{"compound": "amorphous 3:2:1 indium-gallium-zinc oxide", "system": "Ga atom (with a share of the trapped electrons; neighbours O at 1.88, 1.89 and 1.98 Å; nearest metal Ga at 2.54 Å; 4.27 Å from the defect) at an O vacancy holding one H (charge -1; as H on metal; the missing O was bonded to 2 In and 2 Ga; nearest metals Ga at 1.7 Å, Ga at 1.9 Å, In at 2.9 Å, In at 3.4 Å and In at 3.4 Å)", "method": "LAK on r2SCAN geometries", "remark": "such values missed their lab check; a learned potential made the glass; it may ionize in a larger cell; metals trap two of the electrons, and in HSE06 such forms are almost never as stable as charge +1; includes a lasting rearrangement of the glass; the sign means little, as η is near 1", "quadrupole interaction constant C_Q of the ⁷¹Ga nucleus [MHz]": 24.2, "electric field gradient asymmetry parameter": 0.82}
{"compound": "monolayer of MoS2, then modified (S replaced by 2 O: 2.9 per nm²)", "system": "recoil ejection of SO from the surface, recoil group: whole SO, direction: outward normal, S-O bonds to surface: 2, depth of group's S below highest atom: 0.87 Å, cell: 1.40 nm², temperature: 0 K", "method": "r²SCAN", "mean length of its S–O bonds with the surface prior to the kick [Å]": 1.64, "S-O bond distance internal to the group, pre-kick [Å]": 1.43, "net Bader charge on the group before the kick [e]": 1.21, "net Bader charge of the kicked sulfur atom prior to recoil [e]": 2.47, "mean Bader charge on the bonded O neighbors before the kick [e]": -1.14}
{"compound": "S site substituted by CO in free-standing 2D 1T-SnS2", "method": "HSE", "remark": "such values missed their lab check", "(+1/0) level relative to the valence band maximum [eV]": 1.31, "(+1/0) level's depth below the conduction band minimum [eV]": 1.22, "absolute (+1/0) transition level (vacuum level = 0) [eV]": -6.14, "(0/−1) level relative to the valence band maximum [eV]": 2.61, "(0/−1) level's depth below the conduction band minimum [eV]": -0.08, "absolute (0/-1) transition level (vacuum level = 0) [eV]": -4.84}
{"compound": "Si", "system": "Co_i center, q = +1, S = 2/2, without phonon–carrier scattering, n_def = 1×10²⁰ cm⁻³", "method": "r2SCAN + T-matrix and Boltzmann transport", "remark": "this method missed its lab check on dopants that give free carriers; leaves out scattering by the defect's spin or reorientation", "lattice thermal conductivity κL at 300 K for a boundary mean free path of 20 nm [W/(m K)]": 14.1, "lattice thermal conductivity κL at 300 K for a boundary mean free path of 100 nm [W/(m K)]": 28.2, "lattice thermal conductivity κL at 300 K for a boundary mean free path of 1000 nm [W/(m K)]": 46.4}
{"compound": "clean Mo(110)", "system": "surface Mo atom (bonded to 10 Mo, and to O and S of the adsorbate; 0.1 Å above the adsorbate-free surface's top heavy atom; one of 2 alike) beside reacted SO2 (split into 2 × O (on Mo) and S (on Mo)), areal coverage of 0.89 per square nanometer", "method": "r2SCAN+rVV10", "remark": "other products may be lower", "shortest Mo–Mo bond length [Å]": 2.65, "largest bonded Mo–Mo distance [Å]": 3.34, "bond length between surface Mo and adsorbate O [Å]": 2.06, "bond length between surface Mo and adsorbate S [Å]": 2.42}
{"compound": "OCH3-functionalized α-cristobalite SiO2(101) (4.9 groups/nm²)", "system": "surface C atom (bonded to 3 H, and to C of the adsorbate; 2.0 Å above the adsorbate-free surface's top heavy atom) beside reacted InMe3 (split into C2H6In (on O) and C2H6 (with CH3 from the slab, with no bond to the surface)), areal coverage of 0.61 per square nanometer", "method": "HSE06 ΔSCF on r2SCAN+rVV10 geometries", "remark": "its lab check passed, but had no case like this; other products may be lower", "binding energy Eb of the carbon 1s level with respect to the vacuum level of the surface without adsorbates (calibrated to one measured line) [eV]": 289.86}
{"compound": "HfZrO4 (hafnium zirconium oxide)", "space_group": "P21", "system": "Y_Zr center, ordered alloy", "method": "r2SCAN with HSE06 band edges + a polaron self-interaction correction", "remark": "the carriers may be the host's own; a charge may not be stable; less sure for a partly filled d or f shell; the host's gap may be too narrow; the carriers probably lie mostly on the host's atoms; this method missed its lab check", "(+1/0) level relative to the valence band maximum [eV]": 0.71}
{"compound": "HfB2", "space_group": "P6/mmm", "system": "AlB2-type structure, in tension along [0001], other stresses relaxed", "method": "RPBE", "remark": "not checked against measurements", "engineering strain at the peak of the tensile stress–strain curve [%]": 32.5}
{"compound": "amorphous HfO2 with 6.7 F per nm²", "system": "ligand transfer F* + GeCl4 → Cl* + GeFCl3, which hands Cl to a top Hf atom (originally bonded to 5 F and 1 O), 1.19 nm² cell", "method": "r2SCAN+rVV10", "remark": "this method missed its lab check on barriers; one patch of a glass that a learned potential made; the barrier may be largely the molecule's release from another site; the surface is metastable, as it has a lower form", "intrinsic barrier from the adsorbed state [eV]": 0.88, "transition-state energy vs. reactants at infinite separation [eV]": 0.12, "transition-state energy relative to the adsorbed products [eV]": 0.39, "overall barrier height with desorption, max(Ej − Ei) for state j after state i [eV]": 1.08}
{"compound": "zinc blende SiGe", "system": "v_Ge-P_Si complex, chemically ordered alloy, total spin moment of 1 μ_B in the 0 charge state and 0 μ_B in the -1 charge state", "method": "r2SCAN + one-dimensional multiphonon theory with HSE06 coupling", "remark": "the same atoms are lower as another defect; the carrier changes its orbital on the way; from an extrapolated curve; other routes probably dominate; near or past the s-wave limit, so it only shows fast capture; such values missed their lab check badly, and real capture can be far faster", "σp(T = 300 K) for direct multiphonon capture of a hole at a defect of charge -1 [cm²]": 5.3e-13}
{"compound": "the reaction SiH2Cl2* → SiH2Cl* + Cl* on Co/Si-terminated CoSi(100) precovered with 4.3 PF3 per nm²", "system": "1.17 nm² cell", "method": "RPBE//rev-vdW-DF2", "remark": "the barrier may be too low, as DFT didn't follow the whole path", "reverse barrier referenced to the products adsorbed separately [eV]": 1.29, "energy of the activated complex relative to the reactant in the gas phase [eV]": 1.61, "ETS(covered) − ETS(clean), both relative to the gas phase [eV]": 1.95}
{"compound": "a 6-atom Nb cluster on bare CoSi2(111), ending in a Si-Co-Si trilayer", "system": "lowest form found, unreacted with the surface", "method": "RPBE", "remark": "the same calculation in r2SCAN+rVV10 missed its lab check; a larger cell may hold a lower, longer shape", "Eb = [n E_adatom/slab − E_cluster/slab − (n − 1) E_slab]/n [eV]": -0.84, "energy per atom relative to the bulk metal [eV]": 0.39, "binding energy per atom relative to free atoms (positive = bound) [eV]": 5.99}